DFT results

crystal & symmetry & case & method & remark & result \\
\hline
Pca2₁ Hf$_{0.5}$Zr$_{0.5}$O$_{2}$ with La on 12.5% and Ta on 12.5% of the cation sites & - & stress-free, one Hf$_{12}$Zr$_{12}$La$_{4}$Ta$_{4}$O$_{64}$ SQS, homogeneous ferroelectric reversal along the tetragonal-mediated path & r²SCAN+rVV10 & the polar phase is strongly distorted & anion switching displacement relative to the cations (mean) 0.438 Å; effective charge of an anion over its travel -1.97 e \\
gaseous MoF5Cl & - & name: chloropentafluoromolybdenum & r²SCAN-D4//ωB97X-D3(BJ) & not checked against measurements & vertical ionisation energy (VIE) 12.63 eV; ionization energy (adiabatic) 11.54 eV; VEA 3.36 eV; adiabatic electron affinity 3.86 eV; VDE (anion) 4.03 eV \\
gaseous Cr(acac) & - & name: (acetylacetonato)chromium & binary-encounter-Bethe (BEB) theory on Hartree-Fock orbitals with an ωB97M-V threshold & not checked against measurements; Hartree-Fock's electronic state may differ from DFT's & total electron-impact ionization cross section Q$_{ion}$(8 eV) 0.682 Å²; total electron-impact ionization cross section Q$_{ion}$(10 eV) 1.35 Å²; total electron-impact ionization cross section Q$_{ion}$(12 eV) 2.07 Å²; total electron-impact ionization cross section Q$_{ion}$(15 eV) 3.24 Å²; total electron-impact ionization cross section Q$_{ion}$(20 eV) 6.19 Å²; total electron-impact ionization cross section Q$_{ion}$(30 eV) 11.0 Å² \\
In$_{2}$O$_{3}$ in the amorphous state & - & In atom (bonded to 6 O; 3.84 Å from the defect) at an O vacancy (charge 0; the missing O was bonded to 3 In; nearest metals In at 1.9 Å, In at 2.4 Å, In at 3.1 Å, In at 3.7 Å and In at 3.8 Å) & r2SCAN & not checked against measurements; a learned potential made the glass; the structure isn't a minimum in HSE06; it may ionize in a larger cell; includes a lasting rearrangement of the glass; with the core hole its sign may differ & initial-state In 1s binding energy relative to the average for indium in the defect-free film -0.16 eV; initial-state In 1s core-level binding energy shift relative to the same atom in the defect-free structure 0.14 eV \\
hydroxylated α-Al2O3(0001), with 15.3 bridging OH per nm² & - & band of the O-H stretch of OH bonded to two Al and Hf (one mode per cell) at the reacting site after the step O-H* + Hf(OMe)4 → O-Hf(OMe)3* + MeOH, 1.4 nm² cell & PBEsol & the product may have lower forms & d$_{avg}$ of the bonds involved in the stretching mode 0.980 Å \\
dissociative electron attachment to gas-phase As(NCO)$_{3}$ forming NCO⁻ and As(NCO)$_{2}$ & - & - & PBE0-D3(BJ)//ωB97X-D3(BJ) & not checked against measurements & 0 K thermochemical threshold energy -0.18 eV \\
tetragonal (P42/nmc) phase of HfO$_{2}$ doped with Mg on 3.12% of cation sites, with 1.56% of the O sites vacant for charge compensation & - & -1% biaxial strain relative to the polar phase's (001) plane, lowest-energy orientation for this phase, one Hf$_{31}$MgO$_{63}$ SQS cell & r²SCAN+rVV10 & not checked against measurements; the tetragonal cell is distorted, and is tetragonal only on average & smallest of the three pseudocubic lattice parameters 4.965 Å; length of the middle pseudocubic axis 5.113 Å; maximum pseudocubic lattice parameter 5.171 Å \\
amorphous HfO2 with 6.7 OH per nm² & - & full inhibitor layer of 1,2-ethanedithiol (bound by ethanedithiol + OH* → C2H5S2* + H2O), 1.19 nm² cell, 3.3 molecules per nm² & rev-vdW-DF2//r²SCAN+rVV10 & r2SCAN+rVV10 missed its lab check on layers' densities and losses; one patch of a glass that a learned potential made; the full layer is unfavourable at 200 °C and 100 Pa & layer-averaged reaction energy per molecule -0.14 eV; reaction energy for re-adsorption of the most weakly bound molecule 0.22 eV \\
amorphous In-Ga-Zn oxide (In:Ga:Zn = 5:1:3) & - & In atom (bonded to 5 O at 2.06 to 2.30 Å), defect-free, quenched sample 1 & HSE06 on r²SCAN geometries & such values missed their lab check, which had only other elements; a learned potential made the glass & quadrupole coupling constant C_Q of ¹¹⁵In -244 MHz \\
gas-phase reaction ZrCp2(OtBu)2 → ZrCp2(OH)(OtBu) + Me2C=CH2 & - & - & PBE0-D3(BJ) & not checked against measurements & heat of reaction at 298 K (ΔH, negative if exothermic) 78.3 kJ mol⁻¹; ΔS of reaction at T = 298 K and p = 1 bar 187 J/(mol K) \\
W(110) (clean surface) & - & B atom (in BH3; bonded to 3 H, and to 3 W of the surface) of reacted B2H6 (split into BH3 (on W), BH2 (on W) and H (on W)), coverage = 0.88/nm2 & RPBE ΔSCF on r²SCAN+rVV10 geometries & its lab check passed, but had no case like this; other products may be lower & E$_{B}$(B 1s) (E$_{F}$ = 0, calibrated to one experimental line) 189.25 eV \\
HfF$_{3}$(AsH$_{3}$) + F channel of gas-phase HfF$_{4}$(AsH$_{3}$) dissociation & - & - & PBE0-D3(BJ)//ωB97X-D3(BJ) & not checked against measurements & bond dissociation energy D_0 6.79 eV \\
HfZrO$_{4}$ & No. 4 & Cr atom occupying a Hf lattice site ($\mathrm{Cr_{Hf}}$), ordered structure, atoms exchanged with the bulk elements & HSE06 & a hybrid suits this metal reservoir poorly; not checked against measurements & formation energy ΔE$_{f}$ with the Fermi level at the center of the bandgap 5.04 eV; ground-state defect charge for E$_{F}$ − E$_{V}$ = E$_{g}$/2 -1 e; energy of formation for net charge +2 with the electron chemical potential at the VBM 4.85 eV; energy of formation for net charge +1 with the electron chemical potential at the VBM 5.17 eV; energy of formation for net charge 0 with the electron chemical potential at the VBM 6.25 eV; energy of formation for net charge -1 with the electron chemical potential at the VBM 7.91 eV \\
TaN & No. 187 & structure type WC, shear plane (11$\bar{2}$2), shear direction [$\bar{1}$$\bar{1}$23], other σ$_{ij}$ = 0 & PBEsol & - & true stress in shear at 1.4% strain 4.11 GPa; true stress in shear at 3.5% strain 10.4 GPa; true stress in shear at 7% strain 21.4 GPa; true stress in shear at 10.5% strain 32.5 GPa; true stress in shear at 14% strain 43.6 GPa; true stress in shear at 17.5% strain 54.1 GPa \\
dissociative electron capture by gaseous GaF$_{2}$Cl to give GaF$_{2}$ + Cl⁻ & - & - & B2GP-PLYP-D3(BJ)//ωB97X-D3(BJ) & not checked against measurements & 0 K thermochemical threshold energy 0.58 eV \\
product complex of the gas-phase ligand exchange Cu(acac)2 + AlH(CH3)2 → CuH(acac) + Al(acac)(CH3)2 & - & doublet; acac: acetylacetonate & ωB97M-V//ωB97X-D3(BJ) & not checked against measurements & ΔH(298 K) relative to separated reactants -172.5 kJ mol⁻¹ \\